Simulation summary

MoP in P$\bar{6}$m2, #187, niobium impurity atoms dissolved, element-rich limits at μ$_{i}$ = μ$_{i}$(pure element) or where a vacancy formation energy reaches zero, other compounds neglected / PBEsol on r²SCAN geometries (remark: not checked against measurements) / activation energy for interstitial diffusion at equilibrium under Mo-rich conditions, referenced to the most stable site: 8.67 eV / activation energy for interstitial diffusion at equilibrium under P-rich conditions, referenced to the most stable site: 10.19 eV
TaN in P$\bar{6}$m2, #187, rhenium impurity atoms dissolved, element-rich limits at μ$_{i}$ = μ$_{i}$(pure element) or where a vacancy formation energy reaches zero, other compounds neglected / optB86b-vdW on r²SCAN geometries (remark: not checked against measurements) / activation energy for interstitial diffusion at equilibrium under Ta-rich conditions, referenced to the most stable site: 11.53 eV / activation energy for interstitial diffusion at equilibrium under N-rich conditions, referenced to the most stable site: 14.19 eV
TiC in Fm$\bar{3}$m, #225, indium impurity atoms dissolved, element-rich limits at μ$_{i}$ = μ$_{i}$(pure element) or where a vacancy formation energy reaches zero, other compounds neglected / PBEsol on r²SCAN geometries (remark: not checked against measurements) / activation energy for interstitial diffusion at equilibrium under Ti-rich conditions, referenced to the most stable site: 8.29 eV / activation energy for interstitial diffusion at equilibrium under C-rich conditions, referenced to the most stable site: 8.36 eV
ZrC in Fm$\bar{3}$m, #225, tin impurity atoms dissolved, element-rich limits at μ$_{i}$ = μ$_{i}$(pure element) or where a vacancy formation energy reaches zero, other compounds neglected / RPBE on r²SCAN geometries (remark: not checked against measurements) / activation energy for interstitial diffusion at equilibrium under Zr-rich conditions, referenced to the most stable site: 7.21 eV / activation energy for interstitial diffusion at equilibrium under C-rich conditions, referenced to the most stable site: 8.09 eV
IrO$_{2}$ in P4$_{2}$/mnm, #136, chromium impurity atoms dissolved, element-rich limits at μ$_{i}$ = μ$_{i}$(pure element) or where a vacancy formation energy reaches zero, other compounds neglected / r2SCAN (remark: not checked against measurements) / activation energy for interstitial diffusion at equilibrium under Ir-rich conditions, referenced to the most stable site: 4.63 eV / activation energy for interstitial diffusion at equilibrium under O-rich conditions, referenced to the most stable site: 7.48 eV
Ta in Im$\bar{3}$m, #229, iridium impurity atoms dissolved / optB86b-vdW on r²SCAN geometries (remark: the same calculation in r2SCAN missed its lab check) / equilibrium interstitial diffusion activation energy Q, measured from its lowest-energy site: 4.76 eV
ZrSi$_{2}$ in Cmcm, #63, molybdenum impurity atoms dissolved, element-rich limits at μ$_{i}$ = μ$_{i}$(pure element) or where a vacancy formation energy reaches zero, other compounds neglected / optB86b-vdW on r²SCAN geometries (remark: not checked against measurements) / activation energy for interstitial diffusion at equilibrium under Zr-rich conditions, referenced to the most stable site: 3.69 eV / activation energy for interstitial diffusion at equilibrium under Si-rich conditions, referenced to the most stable site: 4.37 eV
Ta$_{2}$N in P$\bar{3}$1m, #162, platinum impurity atoms dissolved, element-rich limits at μ$_{i}$ = μ$_{i}$(pure element) or where a vacancy formation energy reaches zero, other compounds neglected / PBEsol on r²SCAN geometries (remark: not checked against measurements) / activation energy for interstitial diffusion at equilibrium under Ta-rich conditions, referenced to the most stable site: 4.96 eV / activation energy for interstitial diffusion at equilibrium under N-rich conditions, referenced to the most stable site: 6.55 eV
HfN in Fm$\bar{3}$m, #225, osmium impurity atoms dissolved, element-rich limits at μ$_{i}$ = μ$_{i}$(pure element) or where a vacancy formation energy reaches zero, other compounds neglected / r2SCAN (remark: not checked against measurements) / activation energy for interstitial diffusion at equilibrium under Hf-rich conditions, referenced to the most stable site: 6.01 eV / activation energy for interstitial diffusion at equilibrium under N-rich conditions, referenced to the most stable site: 6.89 eV
WN in Pm$\bar{3}$m, #221, calcium impurity atoms dissolved, element-rich limits at μ$_{i}$ = μ$_{i}$(pure element) or where a vacancy formation energy reaches zero, other compounds neglected / r2SCAN (remark: not checked against measurements) / activation energy for interstitial diffusion at equilibrium under W-rich conditions, referenced to the most stable site: 6.62 eV / activation energy for interstitial diffusion at equilibrium under N-rich conditions, referenced to the most stable site: 6.62 eV
IrSi in Pnma, #62, ruthenium impurity atoms dissolved, element-rich limits at μ$_{i}$ = μ$_{i}$(pure element) or where a vacancy formation energy reaches zero, other compounds neglected / RPBE on r²SCAN geometries (remark: not checked against measurements) / activation energy for interstitial diffusion at equilibrium under Ir-rich conditions, referenced to the most stable site: 3.53 eV / activation energy for interstitial diffusion at equilibrium under Si-rich conditions, referenced to the most stable site: 4.86 eV
VN in P$\bar{6}$m2, #187, palladium impurity atoms dissolved, element-rich limits at μ$_{i}$ = μ$_{i}$(pure element) or where a vacancy formation energy reaches zero, other compounds neglected / PBEsol on r²SCAN geometries (remark: not checked against measurements) / activation energy for interstitial diffusion at equilibrium under V-rich conditions, referenced to the most stable site: 8.91 eV / activation energy for interstitial diffusion at equilibrium under N-rich conditions, referenced to the most stable site: 11.67 eV
NbN in P$\bar{6}$m2, #187, rhodium impurity atoms dissolved, element-rich limits at μ$_{i}$ = μ$_{i}$(pure element) or where a vacancy formation energy reaches zero, other compounds neglected / RPBE on r²SCAN geometries (remark: not checked against measurements) / activation energy for interstitial diffusion at equilibrium under Nb-rich conditions, referenced to the most stable site: 8.08 eV / activation energy for interstitial diffusion at equilibrium under N-rich conditions, referenced to the most stable site: 9.99 eV
Nb$_{2}$N in P$\bar{3}$1m, #162, rhodium impurity atoms dissolved, element-rich limits at μ$_{i}$ = μ$_{i}$(pure element) or where a vacancy formation energy reaches zero, other compounds neglected / r2SCAN (remark: not checked against measurements; a lower, disordered structure isn't counted; this route is in doubt) / activation energy for interstitial diffusion at equilibrium under Nb-rich conditions, referenced to the most stable site: 3.73 eV / activation energy for interstitial diffusion at equilibrium under N-rich conditions, referenced to the most stable site: 5.31 eV
WSi$_{2}$ in I4/mmm, #139, iridium impurity atoms dissolved, element-rich limits at μ$_{i}$ = μ$_{i}$(pure element) or where a vacancy formation energy reaches zero, other compounds neglected / r2SCAN (remark: not checked against measurements; may not be converged with the cell's size; this route is in doubt) / activation energy for interstitial diffusion at equilibrium under W-rich conditions, referenced to the most stable site: 6.93 eV / activation energy for interstitial diffusion at equilibrium under Si-rich conditions, referenced to the most stable site: 7.87 eV
Hf in P63/mmc, dissolved Rh / optB86b-vdW on r²SCAN geometries (remark: the same calculation in r2SCAN missed its lab check) / equilibrium interstitial diffusion activation energy Q, measured from its lowest-energy site: 1.87 eV